Calculated properties

## InBAlAs3 (100) surface [Imm2, #44], 5.7 Å film
LDA results
remark: doubtful: it includes the strain energy of another functional's geometry
surface energy per unit area: 0.81 J/m^2

## PdPtTe2 [C2/m], (001) surface, 13.6 Å film
PBEsol results
remark: doubtful: it includes the strain energy of another functional's geometry
surface energy per unit area: 0.88 J/m^2